Mo3W5 (Pmm2, orthorhombic), V_Mo^{0} defect (next to 6 Mo and 2 W), in the tungsten-rich limit, using a cell of 32 atoms by r2SCAN → formation energy 3.51 eV
SnSiGe2 (P-4m2, tetragonal), V_Sn^{0} defect, 32-atom host supercell, chemical potentials taken from the elemental phases by SCAN+rVV10 (remark: doubtful: it includes the strain energy of another functional's geometry) → formation energy 2.31 eV